Calculations on rock-salt RbH (Fm-3m) with rev-vdW-DF2 yield a GH of 9.71 GPa, a VRH Young's modulus of 23.12 GPa, an elastic stiffness c11 of 29.53 GPa, an elastic stiffness c12 of 3.92 GPa and an elastic stiffness c44 of 8.06 GPa.
Calculations on Ge5Sn (I-4m2) (uniaxial strain ∥ [001]: +0.75%) with CHGNet 0.3.0 (machine-learned potential) (remark: doubtful: it relaxed to a cell whose proportions differ from the given one's by over 8%) yield a strain energy Es of 0.016 meV/atom and a uniaxial stress (tension positive) of 0.099 GPa.
Calculations on magnesium selenide (P63mc) (fixed MgS cell) with GGA-PBE yield a computed E_gap of 3.24 eV. As measured, unstrained MgSe (zincblende, F-43m) has a band gap of 4.0 eV.
Calculations on Ta2Mo3Co3 (Amm2) (pressurized to 9 GPa) with GGA-PBE yield a mean atomic volume of 14.0 Å³ per atom.